{"compound": "GeTi", "space_group": "P63/mmc", "experiment": "GeTi (orthorhombic, Pmm2): density 5.86 g/cm³", "method": "DFT-LDA", "density [g/cm³]": 4.939, "mean distance to the nearest neighbour [Å]": 2.479, "lattice constant a [Å]": 4.344, "lattice constant c [Å]": 4.959, "mean distance from the Ti site to its 4 nearest neighbours [Å]": 2.494}
{"compound": "BGaTi2", "space_group": "P63/mmc", "method": "DFT (PBEsol)", "density [g/cm³]": 5.085, "mean distance to the nearest neighbour [Å]": 2.340, "lattice constant a [Å]": 3.128, "lattice constant c [Å]": 13.59, "mean distance from the B site to its 6 nearest neighbours [Å]": 2.175}
{"compound": "GeO8Pb2Si", "space_group": "Pm", "method": "DFT (PBEsol)", "density [g/cm³]": 7.905, "mean distance to the nearest neighbour [Å]": 1.930, "lattice constant a [Å]": 4.552, "lattice constant b [Å]": 3.084, "lattice constant c [Å]": 9.623, "β of the conventional cell [°]": 90.47}
{"compound": "MnNd2O4", "space_group": "Fmmm", "method": "DFT (PBEsol)", "density [g/cm³]": 7.678, "mean distance to the nearest neighbour [Å]": 2.099, "lattice constant a [Å]": 5.200, "lattice constant b [Å]": 5.313, "lattice constant c [Å]": 12.76, "mean distance from the Mn site to its 4 nearest neighbours [Å]": 1.859}
{"compound": "InB3N2As2", "space_group": "R3m", "method": "DFT (PBEsol)", "density [g/cm³]": 5.508, "mean distance to the nearest neighbour [Å]": 1.883, "lattice constant a [Å]": 3.255, "lattice constant c [Å]": 32.04, "mean distance from the In site to its 4 nearest neighbours [Å]": 2.112}
{"compound": "Bi2Te", "space_group": "P4/nmm", "method": "PBE+D3(BJ)", "density [g/cm³]": 10.09, "mean distance to the nearest neighbour [Å]": 3.232, "lattice constant a [Å]": 3.919, "lattice constant c [Å]": 11.70, "mean distance from the Bi site to its 4 nearest neighbours [Å]": 3.252}
{"compound": "CdHgTe5Zn3", "space_group": "Cm", "system": "ordered Cm structure with 67% unlike-atom pairs", "method": "DFT (PBEsol)", "density [g/cm³]": 6.316, "mean distance to the nearest neighbour [Å]": 2.660, "lattice constant a [Å]": 7.637, "lattice constant b [Å]": 21.98, "lattice constant c [Å]": 7.637, "β of the conventional cell [°]": 109.8}
{"compound": "AlB5As6", "space_group": "Amm2", "method": "PBE+D3(BJ)", "density [g/cm³]": 3.946, "mean distance to the nearest neighbour [Å]": 1.983, "lattice constant a [Å]": 7.032, "lattice constant b [Å]": 3.458, "lattice constant c [Å]": 18.36, "mean distance from the As site to its first shell of neighbours [Å]": 1.981}
{"compound": "Al2InP3", "space_group": "P3m1", "method": "DFT (PBEsol)", "density [g/cm³]": 3.290, "mean distance to the nearest neighbour [Å]": 2.390, "lattice constant a [Å]": 3.962, "lattice constant c [Å]": 9.718, "mean distance from the P site to its 4 nearest neighbours [Å]": 2.429}
{"compound": "In3Li5O4", "space_group": "Pm", "system": "under 4 GPa pressure", "method": "DFT (PBEsol)", "density [g/cm³]": 4.807, "mean distance to the nearest neighbour [Å]": 1.885, "mean distance from the Li site to its first shell of neighbours [Å]": 1.895}
{"compound": "AsGeNi", "space_group": "F-43m", "method": "DFT-LDA", "density [g/cm³]": 7.406, "mean distance to the nearest neighbour [Å]": 2.467, "lattice constant a [Å]": 5.698, "mean distance from the Ge site to its 4 nearest neighbours [Å]": 2.467}
{"compound": "Al4InN5", "space_group": "R-3m", "method": "DFT (PBEsol)", "density [g/cm³]": 5.324, "mean distance to the nearest neighbour [Å]": 2.067, "lattice constant a [Å]": 2.946, "lattice constant c [Å]": 36.45, "mean distance from the Al site to its 6 nearest neighbours [Å]": 2.053}